{"compound": "Co3Fe5Mn2", "space_group": "P4/mmm, #123", "method": "PET-OMat-S (machine-learned potential)", "heat of formation [eV per atom]": 0.02}
{"compound": "TaW2", "space_group": "Fmmm", "system": "+1.5% biaxial strain in the (001) plane, other dimensions held", "method": "SevenNet-0 (machine-learned potential)", "wavenumber of the lowest-lying optical phonon at the Brillouin zone centre (negative if imaginary) [cm⁻¹]": 57.28}
{"compound": "HfSe2SnTe2", "system": "nanosheet, biaxially strained in plane by +1.5%", "method": "r²SCAN", "remark": "doubtful", "work function Φ [eV]": 5.72}
{"compound": "Cu2O6TiW", "space_group": "R3, #146", "method": "HSE", "calculated smallest direct gap [eV]": 1.448}
{"compound": "Hf2LuNaO6", "space_group": "Pmm2, #25", "method": "revTPSS", "remark": "doubtful: it includes the strain energy of another functional's geometry", "heat of formation [eV per atom]": -3.17}
{"compound": "MgN2Zn2", "space_group": "P-3m1, #164", "method": "GGA-PBE", "compression modulus [GPa]": 126}
{"compound": "anti-ThCr2Si2-type Er2BiO2", "space_group": "I4/mmm", "method": "rSCAN", "spin polarization near the Fermi level [%]": -94.55, "maximum site-projected spin moment [μ_B]": 2.756}
{"compound": "ordered Sn0.25Ge0.75O2", "space_group": "C2/m, #12", "system": "+1% [001] uniaxial strain", "method": "rigid-ion Morse (force field)", "ΔE vs. the undeformed cell [meV/atom]": 0.901, "axial stress under uniaxial loading (tensile positive) [GPa]": 2.925}
{"compound": "Cs5Cl3Br2", "space_group": "Cmmm", "system": "+2% uniaxial strain along [010], other dimensions held", "method": "PBE0@PBE", "calculated smallest direct gap [eV]": 6.723}
{"compound": "CoNi3Si8", "space_group": "Pm-3m, #221", "system": "(110) in-plane biaxial strain of +1.6%, no out-of-plane cell relaxation", "method": "SevenNet-0 (machine-learned potential)", "ΔE vs. the undeformed cell [meV/atom]": 6.522, "mean in-plane stress σ∥ (positive = tensile) [GPa]": 4.799}
{"compound": "anti-NiAs-type NNb", "system": "uniaxial [0001] strain of +2%, laterally clamped", "method": "GGA-PBE", "average nearest-neighbour interatomic distance [angstrom]": 2.231, "shortest bond length from N to its first coordination sphere [angstrom]": 2.231, "longest N bond length in the first coordination shell [angstrom]": 2.231}
{"compound": "BiSbTe3", "system": "nanosheet, biaxially strained in plane by -3%", "method": "r2SCAN+D4", "calculated smallest direct gap [eV]": 1.296}
{"compound": "RuSe2", "space_group": "P-3m1", "method": "DFT-LDA", "heat of formation [eV per atom]": -0.18, "lab value": "RuSe2 (pyrite type, Pa-3): formation enthalpy = -161.5 kJ/mol (298 K)"}
{"compound": "CdO3SZn3", "space_group": "Pm, #6", "system": "(001) in-plane biaxial strain of +1.5%, no out-of-plane cell relaxation", "method": "GGA-PBEsol", "remark": "without LO-TO splitting", "highest Γ-point phonon frequency [cm⁻¹]": 513}
{"compound": "FOV", "space_group": "P21/c, #14", "system": "-0.5% [001] uniaxial strain", "method": "GGA-PBEsol", "longest O bond length in the first coordination shell [angstrom]": 2.033, "mean lateral strain ε_lat [%]": 0.172}
{"compound": "Cr3MnSi4", "space_group": "R3, #146", "system": "(0001) in-plane biaxial strain of -1.6%", "method": "DFT-LDA", "remark": "doubtful", "net magnetic moment μ [Bohr magnetons per atom]": 0.06}
{"compound": "ordered GaP0.8As0.2", "space_group": "R3m, #160", "method": "GGA-PBEsol", "speed of sound (shear waves, polycrystal) [km/s]": 3.398, "Debye characteristic temperature from elastic data [K]": 409.3}
{"compound": "SrC2N2S2", "space_group": "C2/c", "system": "-2.4% uniaxial strain along [010], other dimensions held", "method": "GGA-PBEsol", "ΔE vs. the undeformed cell [meV/atom]": 2.210, "axial stress under uniaxial loading (tensile positive) [GPa]": -1.248}
{"compound": "thortveitite-type O7Sc2Si2", "system": "(001) in-plane biaxial strain of +1%", "method": "GGA-PBE", "ΔE vs. the undeformed cell [meV/atom]": 1.515, "mean in-plane stress σ∥ (positive = tensile) [GPa]": 2.249}
{"compound": "HfSe8Sn3", "space_group": "P-3m1, #164", "system": "(0001) in-plane biaxial strain of -2.4%", "method": "PBE+D3(BJ)", "lattice parameter along the a axis [angstrom]": 7.454, "length of lattice vector c [angstrom]": 6.167, "density [g/cm3]": 6.527, "average nearest-neighbour interatomic distance [angstrom]": 2.680, "shortest bond length from Sn to its first coordination sphere [angstrom]": 2.689, "longest Sn bond length in the first coordination shell [angstrom]": 2.722}
{"compound": "As2In3Sb", "space_group": "P3m1, #156", "system": "-0.75% [11-20] uniaxial strain", "method": "r²SCAN", "V/N [A^3/atom]": 30.6}
{"compound": "SSeSi", "space_group": "P3m1, #156", "method": "PBE+D3(BJ)", "hole effective mass mh* harmonically averaged over directions [m₀]": 0.567, "G_Hill [GPa]": 31.69, "Young's modulus E in the Hill approximation [GPa]": 76.91, "second-order elastic constant C11 [GPa]": 182.6, "second-order elastic constant C12 [GPa]": 41.16}
{"compound": "Gd2PbSe4", "space_group": "I-42d", "method": "PBE+U", "heat of formation [eV per atom]": -1.71}
{"compound": "WMo3", "space_group": "P2/m", "system": "+2.4% uniaxial strain along [001]", "method": "r²SCAN", "remark": "doubtful", "ΔE vs. the undeformed cell [meV/atom]": 9.675}